Computed values

| Formula | Symmetry | Case | Theory | Remark | Result |
|---|---|---|---|---|---|
| NaAuTe | P63/mmc | (11-20) surface, 4.7 Å film | PBE+D4 | - | calculated Eg 0.49 eV |
| YSi2TaO8 | I-4m2 | neutral point defect V_O (site 1 of 2), 36-atom cell, from the pure elements | PBE | - | formation energy 5.53 eV |
| GeSi4 | R3m | neutral Ge vacancy (site 1 of 2), 30-atom cell | PBEsol | - | mean outward relaxation of the nearest neighbours around the defect -0.388 Å; maximum atomic displacement in the host lattice 0.658 Å |
| sinoite (disilicon dinitride oxide) | - | (010) slab, 8.2 Å film | r2SCAN+D3(BJ) | doubtful: it includes the strain energy of another functional's geometry | surface formation energy 2.44 J/m2 |
| kyanite (Al2SiO5) | P-1 | point defect Mg_Al (site 2 of 4), 1 in 8 | r2SCAN+rVV10 | - | total spin magnetic moment of the cell 0.983 Bohr magnetons; highest spin moment of any atom 0.118 Bohr magnetons |
| WGeSi | Amm2 | point defect Mn_W (site 2 of 3), 25% Mn | PBEsol | - | density of states N(E) averaged over approximately EF ± 0.4 eV 0.284 states/eV per atom; spin polarization around the Fermi energy 28.27 %; total spin magnetic moment of the cell 0.831 Bohr magnetons; highest spin moment of any atom 0.869 Bohr magnetons |
| AlGa2P3 | P3m1 | (11-20) slab, 7.7 Å film | PBEsol | - | E_vac − E_CBM 4.33 eV |
| HfZrS4 | I-4m2 | (100) surface, 10.1 Å film | HSE06@PBE | - | calculated Eg^dir 2.494 eV |